First-principles data

ScNi2Ge2 [I4/mmm, No. 139], (100) surface plane, 5.8 Å thick film; vdW-DF-C09 (remark: doubtful: it includes the strain energy of another functional's geometry); surface energy 2.00 J/m²
Ta3VN4 [P-6m2], (11-20) surface, 5.8 Å film; r2SCAN+D3(BJ) (remark: doubtful: it includes the strain energy of another functional's geometry); surface energy 3.58 J/m²
MgIrGe [P4/nmm, No. 129], (100) surface plane, 6.1 Å thick film; TM (remark: doubtful: it includes the strain energy of another functional's geometry); surface energy 1.62 J/m²
Ba3LaAg4 [P4/mmm], (110) surface, 8.3 Å film; HISS (remark: doubtful: it includes the strain energy of another functional's geometry); surface energy 0.49 J/m²
Ti3InN [C2/m, No. 12], (010) surface plane, 8.3 Å thick film; vdW-DF-cx (remark: doubtful: it includes the strain energy of another functional's geometry); surface energy 2.02 J/m²
ilmenite-type sodium manganese trichloride, (10-11) surface plane, 21.6 Å thick film; hybrid DFT (HSE06); surface energy 0.24 J/m²
Pb5Sn2S7 [P-1], (001) surface, 9.2 Å film; SOGGA (remark: doubtful: it includes the strain energy of another functional's geometry); surface energy 0.31 J/m²
Sc2SbS [R-3m, No. 166], (10-10) surface plane, 9.9 Å thick film; DFT (r2SCAN); surface energy 1.13 J/m²
Pt2AuTe3 [P-3m1, No. 164], (0001) surface plane, 15.3 Å thick film; hybrid DFT (HSE06) (remark: doubtful: it includes the strain energy of another functional's geometry); surface energy 0.17 J/m²
RbLaS2 [R-3m, No. 166], (11-20) surface plane, 8.5 Å thick film; DFT (LDA) (remark: doubtful: it includes the strain energy of another functional's geometry); surface energy 0.70 J/m²
BaCuSbSe3 [P21/m, No. 11], (010) surface plane, 4.1 Å thick film; hybrid DFT (HSE06); surface energy 0.27 J/m²
AgCuAl [P21/m], (100) surface, 8.2 Å film; DFT-PBEsol; surface energy 1.28 J/m²
La3Ni2N3P2 [I4/mmm, No. 139], (100) surface plane, 5.7 Å thick film; DFT-PBEsol; surface energy 1.60 J/m²
ordered Cd0.5Zn0.5S0.75Se0.25 [R3m, No. 160], (11-20) surface plane, 6.0 Å thick film; SevenNet-0 (machine-learned potential); surface energy 0.36 J/m²
SrMg2In6 [Immm], (100) surface, 6.7 Å film; hybrid DFT (HSE06) (remark: doubtful: it includes the strain energy of another functional's geometry); surface energy 0.65 J/m²
Co3Ni [R-3m], (11-20) surface, 3.7 Å film; DFT (r2SCAN); surface energy 2.57 J/m²
Sc6FeSe2 [P-62m, No. 189], (10-10) surface plane, 19.0 Å thick film; DFT-PBEsol; surface energy 0.83 J/m²
Ti2W2C3 [C2/m], (001) surface, 15.4 Å film; MACE-MPA-0 (machine-learned potential); surface energy 2.78 J/m²
Ti2MoPd [Fm-3m, No. 225], (110) surface plane, 8.8 Å thick film; HSE12s (remark: doubtful: it includes the strain energy of another functional's geometry); surface energy 2.43 J/m²
SrAu2AgZn2 [P-3m1], (10-10) surface, 3.9 Å film; hybrid DFT (HSE06) (remark: doubtful: it includes the strain energy of another functional's geometry); surface energy 0.91 J/m²
YZnGa3 [I4mm, No. 107], (100) surface plane, 12.5 Å thick film; r2SCAN+SOC; surface energy 0.80 J/m²
V3S4 [C2/m], (010) surface, 6.4 Å film; DFT-PBEsol (remark: not the ground state; doubtful: this method may have relaxed the cell to another structure than the given one); surface energy 1.11 J/m²
MgSnZn2O4 [Cm, No. 8], (010) surface plane, 6.7 Å thick film; SG4 (remark: doubtful: it includes the strain energy of another functional's geometry); surface energy 0.49 J/m²
Zr2Al3 [Fdd2, No. 43], (100) surface plane, 7.2 Å thick film; DFT (LDA) (remark: doubtful: it includes the strain energy of another functional's geometry); surface energy 2.00 J/m²